Calculated properties

CeH2O6P2, Ta replacing Ce (Ta_Ce) in a sheet, sublattice concentration 1/4 by r²SCAN => work function 5.1 eV
C14 TaV2, (10-10) surface plane, 4.4 Å slab by r²SCAN => work function 4.2 eV